polar orthorhombic (Pca21) Hf0.5Zr0.5O2 with Al on 6.25% of the cation sites and Ta on 6.25% of the cation sites, clamped to the polar phase's (001) plane at +2% biaxial strain, in its own lowest orientation, one quasi-random Hf14Zr14Al2Ta2O64 cell by r2SCAN+rVV10 (remark: not checked against measurements) -> ΔE relative to the m-phase film 52.6 meV per formula unit
supported Nb_4 cluster on bare θ-TaN(0001), Ta-terminated, most stable flat-lying geometry by GGA-PBEsol -> closest Nb···Nb contact within the cluster 2.38 Å, shortest distance to a surface Ta atom 2.68 Å, overall charge state of the cluster from Bader charge analysis -0.15 e, cluster net spin magnetic moment from Hirshfeld analysis 0.0 μ_B, E_adh (vs. isolated cluster at its as-adsorbed geometry, positive if bound) 16.13 eV
migration of interstitial N along the Σ5 (210) symmetric tilt grain boundary about [001] in CsCl-structured NiAl by GGA-PBEsol (remark: not checked against measurements) -> energy barrier to migration along [001] 0.67 eV, energy barrier to migration along [12̄0] 1.54 eV, lowest-direction migration energy relative to bulk 0.16 eV, migration barrier in the easiest direction minus the bulk's, plus the segregation energy -1.42 eV
alpha-quartz GeO2 (P3121), interstitial Au by HSE06 hybrid DFT (remark: a lower state may be missing; the carriers may be the host's own; a charge may not be stable; this method missed its lab check) -> highest thermodynamically stable charge state 3 e
gas-phase ion-pair formation e⁻ + Mn(OH)(hfac) → Mn(hfac)⁺ + OH⁻ + e⁻, hfac: hexafluoroacetylacetonato by ωB97M-V//ωB97X-D3(BJ) (remark: not checked against measurements) -> thermochemical threshold at 0 K 9.67 eV
SrZrO₃ (perovskite, 8 f.u.) with La-for-Sr substitution (×2) and Sr vacancy (×1), unstressed, most stable arrangement identified, Pm space group by GGA-PBEsol (remark: not checked against measurements) -> minimum Γ-point optical phonon wavenumber (39-atom cell, without LO/TO splitting) 63 cm⁻¹, frequency of the hardest optical Γ mode in the 39-atom cell with no LO-TO correction 783 cm⁻¹
the reaction CH3OH* → CH2OH* + H* on Ru(0001) precovered with 2.9 tmm per nm², 1.02 nm² cell, tmm: trimethylenemethane by harmonic transition-state theory on optB88-vdW//rev-vdW-DF2 (remark: the same calculation in rev-vdW-DF2 missed its lab check on clean surfaces' barriers) -> base-10 logarithm of the forward reaction rate constant in s⁻¹ at 200 °C 1.6, base-10 logarithm of the forward reaction rate constant in s⁻¹ at 300 °C 3.1, base-10 logarithm of the forward reaction rate constant in s⁻¹ at 400 °C 4.2, log10 of the reverse rate constant in s⁻¹ at 300 °C, per site at unit coverages 8.1, log10 of the reactive sticking probability at 300 °C, assuming no blocking by the layer -9.1
bare (111)-oriented rhodium surface, Ni atom (in C3NiO3; bonded to 3 C, and to 3 Rh of the surface) of the adsorbed product of the step Ni(CO)4 → Ni(CO)3* + CO*, coverage = 1.01/nm2 by r2SCAN ΔSCF on r2SCAN+rVV10 geometries (remark: its lab check passed, but had no case like this; its calibration, in a metal, may not carry over; the product may have lower forms; less sure for a transition metal in a compound) -> Ni 2p3/2 core-level binding energy (CLBE, Fermi-level reference, aligned to one measured peak) 853.04 eV
wurtzite GaN co-doped with Zn (12.5% of cation sites) and Sn (12.5% of cation sites), stress-free, one Ga₃₆Zn₆Sn₆N₄₈ SQS, homogeneous ferroelectric reversal along the path through the layered-hexagonal nonpolar reference by GGA-PBEsol (remark: the same calculation in r2SCAN+rVV10 missed its lab check; real films switch at far lower fields) -> intrinsic switching field from the maximum slope of the energy path, forward 31.2 MV/cm, E_c,int from the path's maximum slope, backward direction 31.0 MV/cm
the reaction Ni(CH2CHCH2)(Cp)* → Ni(CH2CHCH2)* + (Cp)* on Si-terminated NiSi2(111) precovered with 5.2 H per nm², 1.15 nm² cell by r2SCAN+rVV10//rev-vdW-DF2 (remark: the same calculation in rev-vdW-DF2 missed its lab check on clean surfaces' barriers; DFT didn't follow the whole path; the clean surface's value is doubtful) -> transition-state destabilisation relative to the clean surface, both energies referenced to the gas (positive = less stable) 0.28 eV
surface-fluorinated monoclinic HfO₂(001) bearing 7.6 bridging fluorine atoms per square nanometer, Si atom (in F3Si; bonded to 3 F, and to O of the surface) of reacted SiF4 (split into F3Si (on Hf and O) and F (on Hf)), coverage = 0.95/nm2 by HSE06 ΔSCF on r2SCAN+rVV10 geometries (remark: its lab check passed, but had no case like this; one of several forms of this termination; the surface is metastable, as it has a lower form; other products may be lower) -> BE(Si 2p3/2) relative to E_vac of the surface prior to adsorption (single-line experimental calibration) 110.45 eV
amorphous ternary oxide containing indium and gallium in a mole ratio of 1 to 5, 60 Ga atoms, defect-free, melt-quenched sample 3 by r2SCAN meta-GGA (remark: such values missed their lab check; a learned potential made the glass) -> average absolute nuclear quadrupole coupling constant C_Q of ⁷¹Ga across all sites 17.1 MHz, ⟨abs(C_Q)⟩ of ⁷¹Ga over the 39 sites with 4 Ga–O bonds each 17.0 MHz, ⟨abs(C_Q)⟩ of ⁷¹Ga over the 20 sites with 5 Ga–O bonds each 17.1 MHz
ZrHfO₄ (Pc, No. 7), Al-for-Zr substitution complexed with a F-for-O substitution, ordered alloy, lowest-energy configuration for each charge state by r2SCAN meta-GGA (remark: not checked against measurements) -> algebraically smallest eigenvalue of P_ij, the elastic dipole tensor, in the 0 charge state (positive if the crystal expands) -8.3 eV, P_2 (q = 0), elastic dipole tensor eigenvalue with P_1 ≤ P_2 ≤ P_3 (positive for expansion) -3.9 eV, largest principal value of the elastic dipole tensor in charge state 0 (positive for lattice expansion) 2.7 eV
single Cu adatom on Cu(100) with 25% of the surface-layer atoms replaced by Sn by transition-state theory on PBEsol with r2SCAN+rVV10's prefactor (remark: not checked against measurements; the adatom is partly embedded, or the surface buckles under it; the added element's arrangement is assumed; the prefactor is assumed, and may be tenfold off) -> k_ex per path, adatom ↔ surface atom (T = 25 °C) 5.5e+06 s⁻¹, k_ex per path, adatom ↔ surface atom (T = 100 °C) 9e+07 s⁻¹, k_ex per path, adatom ↔ surface atom (T = 250 °C) 2.2e+09 s⁻¹, k_ex per path, adatom ↔ surface atom (T = 400 °C) 1.3e+10 s⁻¹
β-Ga₂O₃, S-for-O substitution, O site in a shell of 3 Ga, mean radius 1.91 Å, charge states +3 and +2 with net moments of 1 μB and 0 μB respectively by HSE06 hybrid DFT (remark: one charge is never the lowest (negative U); such barriers missed their lab check, and real ones can be far lower) -> classical activation energy for electron capture at charge +3, from the CC diagram 1.20 eV, Marcus barrier height for electron trapping at the defect with charge +3 1.41 eV
diffusion of the interstitial F along the Σ3 (112)[1-10] symmetric tilt grain boundary in L12 Al3Sc by RPBE (remark: not checked against measurements) -> energy barrier to migration along [11̄0] 0.57 eV, energy barrier to migration along [111̄] 1.12 eV, lowest-direction migration energy relative to bulk 0.08 eV, migration barrier in the easiest direction minus the bulk's, plus the segregation energy -0.92 eV
cubic C (Fd3̄m, No. 227), monovacancy complexed with a monovacancy, total magnetic moment 0 μB for q = +2 and 1 μB for q = +1 by HISS (remark: such values missed their lab check) -> emission linewidth at 0 K for electron capture by the +2 charge state 0.24 eV
α-cristobalite SiO₂ (101) with silanol number α_OH = 4.9 nm⁻² (single silanols), C atom (in C2H7GaN; bonded to 2 H, C and Ga) of the adsorbed product of the step O-GaEt2* + NH3 → O-GaEt(NH2)* + C2H6 (earlier: GaEt3 binds at O-H and loses Et as C2H6), coverage = 0.61/nm2 by r2SCAN+rVV10 (remark: the product may have lower forms) -> C-H bond distance 1.09 Å, bond distance R(C–C) 1.53 Å, C-Ga bond distance 1.95 Å, height along the surface normal, measured from the adsorbate-free slab's topmost heavy atom 2.2 Å
MoOCl₄* → MoCl₄* + O* on the Si-terminated tetragonal MoSi₂(112) surface with 6.5 CH₃/nm² preadsorbed, cell cross-section 1.24 nm^2 by harmonic transition-state theory on r2SCAN+rVV10//rev-vdW-DF2 (remark: the same calculation in rev-vdW-DF2 missed its lab check on clean surfaces' barriers; the layer has a lower arrangement that the search missed; the saddle has no imaginary mode on a rigid slab; the surface itself rearranges; the layer rearranges into a higher form than its reference, and a lower one may exist; may include a further rebuilding of the surface; any barrier to entering the layer is left out; may be too fast, as any rise to the separated fragments isn't counted) -> log10 of the reactive sticking probability at 300 °C, assuming no blocking by the layer -3.0
In₂O₃ in the amorphous state, O atom (bonded to 4 In; 3.16 Å from the defect) at interstitial H (charge -1; as H on metal; nearest metals In at 1.9 Å, In at 2.7 Å, In at 2.9 Å, In at 3.1 Å and In at 3.2 Å) by LAK on r2SCAN geometries (remark: such values missed their lab check; a learned potential made the glass; usually not the lowest form at this charge) -> ¹⁷O quadrupole coupling C_Q (eQV_zz/h) 1.97 MHz
orthorhombic Ni₂Si (Pnma, No. 62) by r2SCAN meta-GGA -> average Bader charge of Ni -0.28 e, average Bader charge of Si 0.56 e
rutile SnO2 (P42/mnm), Ga on Sn's site, net spin 1 μB at charge 0 and 0 μB at charge -1 by DD-r2SCAN (remark: such values missed their lab check) -> vertical emission energy for recombination of a conduction band electron with the defect in charge state 0 1.25 eV, Franck-Condon photoionization energy for electron release from charge -1 3.72 eV, photon energy of vertical emission on hole capture at charge -1, if radiative 0.27 eV, vertical optical ionization energy, hole to the valence band, initial charge state 0 2.74 eV
gaseous TaO(OH), name: hydroxooxotantalum by CCSD(T)//ωB97X-D3(BJ) (remark: not checked against measurements; lacks much of the ion's spin-orbit lowering) -> adiabatic electron affinity (EA_a) 1.20 eV
GaP (F-43m), interstitial Cu at the antiphase boundary on (110), after sliding sideways from the ideal structure, charge +1, relative to its lowest site in the bulk by r2SCAN (VASP) (remark: not checked against measurements) -> site energy at 0.0 Å from the fault center with 4 P and 2 Ga neighbors 0.378 eV, site energy at 0.6 Å from the fault center with 2 P and 5 Ga neighbors 0.194 eV, site energy at 1.6 Å from the fault center with 3 P and 3 Ga neighbors -0.011 eV, site energy at 2.9 Å from the fault center with 3 P and 3 Ga neighbors 0.179 eV, site energy at 3.0 Å from the fault center with 4 P neighbors 0.074 eV, site energy at 4.9 Å from the fault center with 4 P neighbors -0.022 eV
Zn₂SnO₄ (P₄₁₂₂) with 25% Ce substitution for Sn (3.1×10²¹ cm⁻³), without spin-orbit coupling, periodic arrangement of neutral dopant atoms, undoped bulk r2SCAN cell dimensions by r2SCAN meta-GGA (remark: not checked against measurements) -> CB group velocity divided by that of the pristine host, corrected for supercell folding and taken at the level one electron per impurity atom would reach 1.06, fraction of spectral weight remaining in the unfolded conduction band at the one-electron-per-dopant filling level 81 %, fraction of conduction-band weight on cerium at the level one electron per dopant would fill to 2.5 %, conduction-band character from the original atom on the dopant site before substitution, at the one-electron-per-dopant Fermi level 5.5 %
hexagonal GaN, Ca-for-Ga substitution complexed with a Be interstitial, energetically preferred configuration in each charge state by HSE06 hybrid DFT (remark: not checked against measurements) -> lowest principal elastic dipole moment at charge +1 and E_F = E_v (positive sign: defect expands the lattice) 18.7 eV, elastic dipole tensor, middle principal component, q = +1, E_F at VBM, positive if the defect expands the lattice 19.1 eV, largest eigenvalue of the defect force-dipole tensor at charge +1, with the Fermi level at the valence band edge (positive when the defect expands the lattice) 24.6 eV
uncovered (110) surface of TiO₂ with the rutile structure, ordered monolayer of the carboxylic acid C11H5F17O2 (R-COOH → RCOO* + H*, R = 1H,1H,2H,2H-perfluorodecyl, H* on a surface anion), 2.09 molecules per square nanometre, with 2 in the computational cell by rev-vdW-DF2 (remark: not checked against measurements; sensitive to the slab's thickness) -> energy of reaction per attached molecule starting from the unfunctionalised substrate and the gas (negative if downhill) -2.44 eV, reaction energy per unit area relative to the uncoated surface and gas-phase molecules (negative = favorable) -5.1 eV/nm²
gas-phase dissociation SePh2⁺ → SePh + Ph⁺ by ωB97M-V//ωB97X-D3(BJ) (remark: not checked against measurements) -> dissociation energy at 0 K 3.56 eV
SiH₂CH₃ on Co/Si-terminated CoSi(100) at an initial Co adatom coverage of 20.5 × 10¹⁴ cm⁻², cell cross-section 1.17 nm^2 by optB88-vdW//rev-vdW-DF2 (remark: the same calculation in rev-vdW-DF2 missed its lab check on clean surfaces; an adsorbed state may be short-lived) -> formation energy relative to CH₄(g), SiH₄(g) and H₂(g) -1.82 eV, ΔE_ads relative to the clean surface (positive = weaker adsorption) -0.96 eV
Ni substituting for Al at the Σ3 (111)[1-10] symmetric tilt grain boundary in CsCl-type RuAl, 6.49 solute atoms per nm² by r2SCAN meta-GGA -> d_min(Ni-Ru) 2.50 Å, d_min(Ni-Al) 2.98 Å, Bader charge of the Ni solute 0.06 e, expansion normal to the boundary relative to the clean boundary -0.13 Å
cubic GaAs, Sn-for-Ga substitution complexed with an As monovacancy, charge +1, spin 1/2, about Cs symmetry, nucleus: Ga with 4 As at 2.45 to 2.47 Å, 4.15 Å from the atom with the most spin by DD-PBE0 on HSE06 geometries (remark: this charge is never the stable one; the isotropic part lacks core polarization) -> isotropic hyperfine parameter a(⁶⁹Ga) 142 MHz, anisotropic part (A∥ − a_iso)/2 of the ⁶⁹Ga hyperfine interaction 5.40 MHz
acetylacetone (enol) adsorbed on bare α-Al2O3(1-102), intact molecule, surface coverage 0.82 nm^-2 by RPBE-D3//r2SCAN+rVV10 (remark: at best metastable, as a reacted form is lower in r2SCAN+rVV10) -> E_ad (negative values indicate attraction to the surface) -1.65 eV